Simulation summary

Q: What does hybrid DFT (HSE06) give for BaNiP2O7 (P-1)?
A: The calculated minimum direct band gap is 5.14 eV.

Task: estimate the DFT (r2SCAN) result for HfTaIr2 (P4/mmm).
Answer: reflectivity (450 nm) 55 %, reflectivity (550 nm) 47 %, reflectivity (633 nm) 43 % and reflectivity (650 nm) 43 %

Q: What does DFT (r2SCAN) give for AcZnGeH (P3m1)?
A: The electron DOS effective mass is 0.22 mₑ, the CB effective density of states at 300 K is 2.6e+18 cm^-3, the energy distance from the lowest conduction band to the next is 2.33 eV, the valence-band hole effective mass is 0.18 mₑ, the density-of-states mass m_d* for holes is 0.35 mₑ and the effective density of states in the valence band at 300 K is 5.1e+18 cm^-3.

Q: What does r²SCAN+rVV10 give for RbGePo3 (P-1)?
A: The unsigned quadrupole coupling constant (QCC) of Ge is 23.7 MHz and the highest ν_NQR(Ge) is 3.75 MHz.

Q: What does r²SCAN+rVV10 give for In2ZrSe3 (P21/m)?
A: The ratio of bulk to shear moduli (K/G) is 1.99, the P-wave velocity V_P is 2.63 km/s, the v_t is 1.44 km/s, the average sound velocity is 1.61 km/s, the Debye temperature (Θ_D) is 160 K and the minimum lattice contribution to the thermal conductivity is 0.34 W/(m·K).

Q: What does r²SCAN+rVV10 give for monoclinic Cr5Te8 (C2/m)?
A: The density of states at the Fermi level is 0.28 per eV per atom.

Q: What does r²SCAN+rVV10 shifted to the HSE06 gap give for Sr4Sb2O (P21/m)?
A: The static index of refraction (electronic only) is 2.80, the high-frequency dielectric constant ε_∞ is 7.83, the refractive index at a wavelength of 589 nm is 3.38, the zero-frequency electronic birefringence Δn(0) is 0.172, the birefringence Δn at 589 nm is 0.213 and the lowest photon energy with direct absorption coefficient α_dir ≥ 1 μm⁻¹ is 1.37 eV.

Q: What does DFT (r2SCAN) give for EuPa2O6 (P-3m1)?
A: The absolute value of the spin moment μ_S at the Eu site (SOC included) is 6.40 Bohr magnetons and the total spin moment M_spin with spin–orbit coupling (SOC) is 6.82 μB per formula unit.

Task: estimate the r²SCAN+rVV10 result for Ni2SbTe (P-3m1).
Answer: Ni 3d electron count per atom (filled states) 8.9, occupied Ni 3d band centre relative to E_F -2.00 eV, Sb 5s electron count per atom (filled states) 1.7, occupied Sb 5s band centre relative to E_F -9.83 eV, Sb 5p electron count per atom (filled states) 3.4 and occupied Sb 5p band centre relative to E_F -4.10 eV

Task: estimate the r²SCAN+rVV10 result for Ag2GeTe2Se (Cmc21).
Answer: energy separation ΔE to the next valence band 0.15 eV

Task: estimate the DFT (r2SCAN) result for Mg12PdCu6 (Im-3).
Answer: principal component of the electric field gradient at the magnesium site 1.19 ×10²¹ V/m², EFG asymmetry parameter η at the Mg site 0.61, unsigned quadrupole coupling constant (QCC) of Mg 5.71 MHz, highest ν_NQR(Mg) 1.61 MHz, principal component of the electric field gradient at the palladium site 0.00 ×10²¹ V/m² and principal component of the electric field gradient at the copper site 1.59 ×10²¹ V/m²

Task: estimate the hybrid DFT (HSE06) result for Ag3AsSe3 (C2/c).
Answer: calculated band gap E_g 2.01 eV